Computed values

We ran scalar-relativistic r²SCAN on a pair of neutral Mo and Tc atoms in vacuum (lowest electronic state found, relative to the separate atoms) (remark: not checked against measurements) and found that its pair interaction energy at an interatomic distance of 0.3 Å is 10720.6 eV, its pair interaction energy at an interatomic distance of 0.35 Å is 7312.6 eV, its pair interaction energy at an interatomic distance of 0.4 Å is 5161.3 eV, its pair interaction energy at an interatomic distance of 0.45 Å is 3620.5 eV, its pair interaction energy at an interatomic distance of 0.5 Å is 2614.4 eV and its pair interaction energy at an interatomic distance of 0.6 Å is 1476.3 eV.
When wurtzite GaN with Be on 18.8% of the cation sites and compensating vacancies on 6.25% of the N sites (stress-free, one quasi-random Ga39Be9N45 cell, single domain) is calculated with GGA-PBEsol (remark: not checked against measurements), the C11 is 298 GPa, the C12 is 114 GPa, the C13 is 88 GPa, the C33 is 332 GPa and the C44 is 78 GPa.
We ran ωB97X-D3(BJ) on the gas-phase reaction Si(CH3)2(N(CH3)2)2 + Si(NH2)4 → Si(CH3)2(NH2)(N(CH3)2) + Si(NH2)3(N(CH3)2) (second reactant: a molecular model of an amino group; surface modeled: silicon nitride) and found that its length of the newly formed Si–N bond in the first product is 1.73 Å, its first-product Mayer bond order for the newly created Si–N bond is 1.18, its Hirshfeld charge q(Si) in the first product is 0.43 e, its new Si–N bond length in the second product is 1.72 Å, its BO_Mayer(Si–N) of the new bond in product 2 is 1.11 and its Hirshfeld atomic charge of Si in the second reaction product is 0.47 e.
We ran r²SCAN+rVV10 on W(NtBu)2(NMe2)2 adsorbed on fluorinated β-Ga2O3(010), with 2.9 terminal F and 8.7 bridging F per nm² (coverage 0.49 per nm², intact) (remark: the surface is metastable, as it has a lower form) and found that its shortest adsorbate–surface W–F distance is 2.20 Å, its shortest adsorbate–surface N–Ga distance is 2.05 Å, its largest change in tungsten-nitrogen bond length on adsorption is 0.171 Å, its largest change in carbon-nitrogen bond length on adsorption is 0.053 Å and its largest change in carbon-hydrogen bond length on adsorption is -0.013 Å.
We ran r²SCAN on cubic InP (space group #216) (under a constant hydrostatic tension of 2 GPa, in tension along [111], other stresses relaxed, stress and strain counted from the hydrostatic state) and found that its volume strain ε<sub>V</sub> in tension at ε = 1% is 0.6 %, its volume strain ε<sub>V</sub> in tension at ε = 2.5% is 1.6 %, its volume strain ε<sub>V</sub> in tension at ε = 5% is 3.2 %, its volume strain ε<sub>V</sub> in tension at ε = 7.5% is 5.1 %, its volume strain ε<sub>V</sub> in tension at ε = 10% is 7.0 % and its volume strain ε<sub>V</sub> in tension at ε = 12.5% is 9.2 %.
When a surface Si atom (bonded to 3 N, and to Cl of the adsorbate; 0.4 Å above the adsorbate-free surface's top heavy atom) beside reacted AlMe2Cl (split into CH3Al (on N), CH3 (on Si) and Cl (on Si)) on beta-Si<sub>3</sub>N<sub>4</sub> (10-10) (clean surface) (coverage 0.76 per nm²) is calculated with r²SCAN+rVV10 (remark: other products may be lower), the shortest Si–N bond length is 1.68 Å, the longest Si–N bond length is 1.74 Å and the length of the Si-Cl bond to the adsorbed species is 2.06 Å.
We ran optB88-vdW//rev-vdW-DF2 on the elementary step CH<sub>3</sub>CCH* → CH<sub>3</sub>CC* + H* at the Al/Sc-terminated (111) surface of Al<sub>3</sub>Sc (remark: not checked against measurements) and found that its ΔE<sub>rxn</sub> (species adsorbed separately) is 0.31 eV.
We ran DD-RSH-CAM on Ca on In's site in zinc-blende InAs (space group F-43m) (remark: spin-orbit coupling matters here, and is left out; may be too deep; this method missed its lab check) and found that its (0/-1) level relative to the valence band maximum is 0.21 eV and its (0/-1) level's depth below the conduction band minimum is 0.32 eV.
When the reaction Si-N + NH3 → Si-NH2 + H-N of one molecule with one Si-N bond in Si<sub>36</sub>N<sub>22</sub>C<sub>28</sub>H<sub>54</sub> model of a-SiCN:H at 39 at% H (at one 1.72 Å bond picked as typical, with the attacked Si bonded to 2 N and 2 C, and the leaving N to 3 Si at angles of 113° and 121° to the bond) is calculated with r²SCAN+rVV10 (remark: this method missed its lab check on reaction energies; the glass is a bond-switching model; other bonds change too; the attacked bond doesn't fully break), the net reaction energy E<sub>rxn</sub> (reference: molecule in vacuum and empty glass matrix, negative values favorable) is 1.42 eV.
When hexagonal wurtzite GaN with a cation-site Zn fraction of 2.08% and an anion-site O fraction of 2.08% (stress-free, one quasi-random Ga47ZnN47O cell) is calculated with GGA-PBEsol (remark: the same calculation in HSE06 missed its lab check), the theoretical band gap (counting any defect levels) is 1.80 eV.
We ran PBE0-D3(BJ)//ωB97X-D3(BJ) on the gas-phase dissociative ionization e⁻ + Co(SiH3)(CO) → Co(SiH3)⁺ + CO + 2 e⁻ (remark: not checked against measurements) and found that its thermochemical threshold E<sub>th</sub>(0 K) is 8.99 eV.
When the reaction HfCp(OMe)3 → Hf(C5H5)(OMe)2* + OMe* (HfCp(OMe)3 = (cyclopentadienyl)trimethoxohafnium) on a-Ta<sub>2</sub>O<sub>5</sub> with an OH site density of 4.7 sites/nm² (1.27 nm² cell, gas at 10 Pa) is calculated with transition-state theory on ωB97M-V//r²SCAN+rVV10 (remark: r2SCAN+rVV10 missed its lab check on sticking probabilities; crowded by its periodic images; includes a rearrangement of the surface; one patch of a glass that a learned potential made; the saddle may be that of another motion; the slab has a lower form; with estimated vibrations), the decadic logarithm of the rate coefficient in s⁻¹ for reaction out of the adsorbed state at 250 °C is 6.8.